First-principles data

alpha-quartz GeO2 [P3121], vacancy of O next to a vacancy of O, charge -1, spin 1/2, about C2 symmetry, nucleus: Ge with 2 O at 1.83 Å, with the most spin by HSE06 => ⁷³Ge quadrupolar coupling constant 38.5 MHz, η_EFG 0.50, Voronoi spin population of the atom 0.241 electrons, integrated s spin density inside the atomic PAW sphere 0.136 electrons, p-orbital spin population in the atom's PAW sphere 0.050 electrons, d-projected spin magnetization within the atom's PAW sphere 0.001 electrons
alpha-quartz silicon(IV) oxide, complex of a Ge substitutional on Si and a C substitutional on O, charge -1, spin 1/2, about C1 symmetry, nucleus: Ge with 3 O at 1.78 Å and 1 C at 1.82 Å, part of the defect, 1.82 Å from the atom with the most spin by PBEsol on HSE06 geometries => ⁷³Ge quadrupolar coupling constant 68.8 MHz, Voronoi spin population of the atom 0.035 electrons